DFT results

formula & case & theory & remark & result \\
\hline
amorphous In-Ga-Zn oxide (In:Ga:Zn = 2:1:2) & In atom (neighbours O at 2.12, 2.13, 2.14, 2.17 and 2.17 Å; nearest metal Zn at 2.97 Å; 5.96 Å from the defect) at an O vacancy holding one H (charge 0; as H on metal; the missing O was bonded to 1 In and 3 Zn; nearest metals Zn at 1.8 Å, Zn at 2.3 Å, Zn at 2.3 Å, In at 3.1 Å and Zn at 3.6 Å) & HSE06 on r2SCAN geometries & a learned potential made the glass; this form is never the stable one in HSE06 & spin-up minus spin-down s-electron count in the atomic PAW sphere 0.003 electrons; l = 1 projected spin population in the atom's PAW augmentation sphere 0.002 electrons; on-site d spin population (PAW sphere) 0.001 electrons \\
In-Ga-Zn oxide (amorphous, 2:1:1 metal atomic ratio) & H atom (neighbours Ga at 1.73 Å (which has 3 O), In at 1.91 Å (3 O); nearest O at 2.58 and 2.66 Å) at an O vacancy holding one H (charge 0; as H on metal; the missing O was bonded to 2 In and 1 Ga; nearest metals In at 1.7 Å, Ga at 2.0 Å, In at 2.2 Å, Zn at 3.8 Å and In at 3.9 Å) & LAK on r2SCAN geometries & a learned potential made the glass; it may ionize in a larger cell; this form is never the stable one in HSE06 & spin-up minus spin-down s-electron count in the atomic PAW sphere 0.056 electrons \\
amorphous Ga$_2$O$_3$ & H atom (neighbours Ga at 1.58 Å (which has 3 O), Ga at 1.73 Å (5 O); nearest O at 2.46 and 2.48 Å) at an O vacancy with one H 3.4 Å away (charge 0; as H on metal; the missing O was bonded to 3 Ga; the metals nearest to the vacant site are Ga at 2.2 Å, Ga at 2.4 Å, Ga at 2.6 Å, Ga at 3.1 Å and Ga at 3.3 Å) & HSE06 on r2SCAN geometries & a learned potential made the glass; this form is never the stable one in HSE06 & spin-up minus spin-down s-electron count in the atomic PAW sphere 0.002 electrons \\
In-Ga-Zn oxide (amorphous, 1:2:1 metal atomic ratio) & Ga atom (neighbours O at 1.84, 1.89 and 2.14 Å; H at 1.99 Å; nearest metal Zn at 2.73 Å; 1.87 Å from the defect) with the most spin in its sphere at an O vacancy holding one H (charge 0; as H on metal; the missing O was bonded to 2 Ga and 1 Zn; nearest metals Ga at 1.7 Å, Ga at 1.9 Å, Zn at 2.6 Å, Ga at 3.0 Å and Ga at 3.2 Å) & LAK on r2SCAN geometries & a learned potential made the glass; it may ionize in a larger cell; this form is never the stable one in HSE06 & spin-up minus spin-down s-electron count in the atomic PAW sphere 0.185 electrons; l = 1 projected spin population in the atom's PAW augmentation sphere 0.109 electrons; on-site d spin population (PAW sphere) 0.000 electrons \\